Computed values

perovskite-type CaTiO₃ in which hafnium replaces 5 of the titanium atoms in 8 formula units, one quasirandom arrangement, vanishing stress tensor, sp. gr. P1; r²SCAN+rVV10 (remark: not checked against measurements); effective coordination number (ECoN) of Ti: 5.5; Δr_max(Ti) from the ideal site: 0.14 angstrom; average Hf–ligand bond length: 2.068 angstrom; minimum bond length around Hf: 2.041 angstrom; effective coordination number (ECoN) of Hf: 6; Δr_max(Hf) from the ideal site: 0.02 angstrom
hexagonal Ni₃Sn; PBEsol + Boltzmann transport (remark: the same calculation in r2SCAN missed its lab check); electron-phonon resistivity at 673 K along [100]: 38.1 μΩ cm; ρc(673 K), phonon-limited: 14.8 μΩ cm; ρph,avg at 673 K (average over directions): 25.0 μΩ cm
CH₃O* → CH₃* + O* on Al/Co-terminated CoAl(110); RPBE//rev-vdW-DF2 (remark: not checked against measurements); reaction energy E_rxn, non-interacting separate adsorbates: -0.53 eV
an isolated pair of neutral Cl and Re atoms, lowest electronic state found, positive if the Re end is positive; scalar-relativistic r²SCAN; dipole moment at R = 1.3 Å: -0.16 D; dipole moment at R = 1.4 Å: 0.27 D; dipole moment at R = 1.5 Å: 0.66 D; dipole moment at R = 1.6 Å: 0.70 D; dipole moment at R = 1.8 Å: 0.95 D; dipole moment at R = 2 Å: 1.48 D
amorphous Ga-Zn oxide (Ga:Zn = 1:5), H atom (neighbours Zn at 1.66 Å (which has 3 O), Zn at 1.72 Å (3 O); nearest O at 2.69 and 2.71 Å) at an O vacancy holding one H (charge 0; as H on metal; the missing O was bonded to 5 Zn; nearest metals Zn at 2.0 Å, Zn at 2.2 Å, Zn at 2.2 Å, Zn at 2.4 Å and Zn at 2.4 Å); LAK on r²SCAN geometries (remark: a learned potential made the glass; it may ionize in a larger cell; this form is never the stable one in HSE06); integrated s spin density within the atom's PAW sphere: 0.012 electrons
t-phase (P42/nmc) ZrO₂ with Gd and Si dopants on 12.5% and 6.25% of the cation sites and compensating vacancies on 3.12% of the O sublattice, 0 GPa, Zr₂₆Gd₄Si₂O₆₂ quasirandom supercell, single configuration; HSE06 (remark: not checked against measurements; the tetragonal cell is distorted, and is tetragonal only on average); smallest pseudocubic lattice constant: 5.102 angstrom; intermediate-length cell edge in the pseudocubic setting: 5.150 angstrom; maximum pseudocubic lattice parameter: 5.165 angstrom
gas-phase dissociative electron attachment e⁻ + SiMe(OMe) → Si(OMe) + CH3⁻; CCSD(T)//ωB97X-D3(BJ) (remark: not checked against measurements); thermochemical threshold Eth(0 K): 3.09 eV
amorphous InGaZnO₄ (a-InGaZnO₄), O atom (bonded to 1 Ga and 2 Zn; 2.77 Å from the defect) at an O vacancy holding two H (charge +2; as one H on metal and a hydroxyl; the missing O was bonded to 3 In and 1 Zn; nearest metals In at 1.8 Å, Zn at 2.0 Å, In at 2.4 Å, In at 2.6 Å and Ga at 3.5 Å); LAK on r²SCAN geometries (remark: such values missed their lab check; a learned potential made the glass; includes a lasting rearrangement of the glass); ¹⁷O C_Q: 4.81 MHz
(Ga, Ta) co-doped monoclinic ZrO₂ (P21/c) with 12.5% Ga and 12.5% Ta on the cation sites, 0 GPa, Zr₂₄Ga₄Ta₄O₆₄ quasirandom supercell, single configuration; PBEsol (remark: not checked against measurements); theoretical energy band gap (counting any defect levels): 3.22 eV
gas-phase reaction Al(CH2CHCH2)(CH3)2 → Al(CH3)2 + CH2CHCH2; ωB97M-V//PBE0-D3(BJ) (remark: not checked against measurements); ΔrH(298 K): 298.0 kJ mol⁻¹
α-Al2O3 (space group R-3c), F migration by the vacancy mechanism, path: the lowest for long-range travel, on O's site, paired with a vacancy of O, charge +1; HSE06 (remark: not checked against measurements); migration energy ΔEm: 4.69 eV
polar orthorhombic (Pca21) HfO2 with Fe on 6.25% of the cation sites and compensating vacancies on 1.56% of the O sites, stress-free, one quasi-random Hf30Fe2O63 cell; r²SCAN+rVV10 (remark: not checked against measurements); Hill average of the bulk modulus, KH: 206 GPa; isotropic aggregate shear modulus, (GV + GR)/2: 108 GPa